First-principles data

With PBEsol on HSE06 geometries, we obtain for a Sr-for-Hf substitution paired with a Sr-for-Hf substitution in ordered Hf0.5Zr0.5O2 (Pc) (polar orthorhombic phase, Hf and Zr in alternate (001) planes, charge -1, spin 1/2, about C1 symmetry, nucleus: Zr with 7 O at 2.02 to 2.29 Å, 3.99 Å from the atom with the most spin) (remark: this charge is never the stable one; the isotropic part lacks core polarization) an axial hyperfine parameter b of ⁹¹Zr (defined by A∥ = a + 2b) of -6.46 MHz.
With r2SCAN+rVV10, we obtain for a short-circuited W(110)/wurtzite Al0.67Sc0.33N(0001)/W(110) capacitor (8 cation planes thick, ordered alloy with zigzag chains of the rarer cation, bcc W strained to fit the film, abrupt single-domain model, with 2/3 N added for each outermost cation at its top interface, polarized toward the top interface, at the interface that the polarization points toward) (remark: not checked against measurements) a number of contacts per unit area between film Al and electrode W atoms of 6.0 per nm², a shortest Al(film)–W(electrode) distance of 3.16 Å and an average Al(film)–W(electrode) contact distance of 3.23 Å.